Relaxed structures from a DFT study of the gas-phase protolysis RhF6 + HCl → RhClF5 + HF

They can include metastable forms and fragments. Learned potentials proposed many of the starting structures.

An intermediate (1 Cl, 6 F, 1 H and 1 Rh atoms, quartet), relaxed in ωB97X-D3(BJ):
9
pbc="F F F"
Rh -0.152 -0.392 0.604
F 0.095 -0.525 -1.485
F -0.362 -0.252 2.388
F 0.17 1.476 0.466
F -1.888 -0.078 0.226
F -0.454 -2.199 0.698
F 1.633 -0.646 0.679
Cl 0.65 2.234 -1.772
H 0.307 0.383 -1.805

The reactants' complex (1 Cl, 6 F, 1 H and 1 Rh atoms, quartet), relaxed in ωB97X-D3(BJ):
9
pbc="F F F"
Rh -0.743 0.243 0.395
F 0.627 -1.123 -0.161
F -1.988 1.458 0.897
F -1.45 0.022 -1.258
F 0.366 1.59 -0.297
F 0.165 0.343 1.958
F -1.808 -1.108 1.063
Cl 2.202 -0.108 -1.222
H 2.629 -1.317 -1.376
